Within DFT-HSE06, W$_6$ThLa$_3$O$_{24}$ (space group #1) (spin-unpolarized) is found to have an E$_{form}$ of -2.68 eV atom⁻¹.
AuMgCaI$_5$ (space group #12) was studied in r²SCANh, where its calculated energy band gap equals 3.75 eV.
Within DFT-r2SCAN, an Al$_7$MnTa$_4$(01$\bar{1}$2) slab (space group #166) is found to have a specific surface energy of 1.94 J m⁻².
NiHf(BO3)2 (space group R-3) (bands: r2scan) was studied in DFT-r2SCAN, where its bandwidth W of the frontier d states equals 0.45 eV, its largest hopping integral in the frontier d bands equals 0.037 eV and its energy spread of the frontier d-orbital levels equals 0.00 eV.
Cr5S9 (space group R-3m) was studied in DFT-r2SCAN (remark: the magnetic order is undecided), where its site magnetic moment (max.) equals 2.60 Bohr magnetons, its saturation magnetisation μ_0M_s equals 0.43 T, its magnitude of the spin polarisation of the Fermi-level density of states equals 80 % and its energy change from FM to the most stable non-FM ordering equals -1 meV per magnetic atom.
a TaNiLaCaO$_6$(010) slab (space group #7) (against: GaAs) was studied in band alignment (HSE06, as a correction to r²SCAN+U), where its HSE06 limiting barrier height from GaAs at the most stable surface equals 1.77 eV.
Within r²SCAN+rVV10, InScTe$_2$ (space group #166) (elements: metals) is found to have a formation energy E$_f$ of the most favorable swap defect between two different elements of 1.57 eV.
Within r²SCAN+D4, NbSb$_2$O$_5$Cl (space group #2) is found to have a crystal density of 5.29 g cm⁻³ and an energy above the convex hull of competing phases of 41 meV/atom.